First-principles data

We ran r²SCAN+rVV10 on rescaled PBEsol geometries on P atom adsorption on the (111) surface of copper in Fm-3m (unreconstructed, with the A step (close-packed, with a square microfacet), on the vicinal (557) surface with terraces 12.4 Å wide, one P per 7.6 Å of step, with P at the step, bonded to 2 Cu of the step's foot, 2 Cu of the step's edge and 1 Cu of the terrace) (remark: not checked against measurements) and found that its energy relative to its best terrace site is -0.95 eV.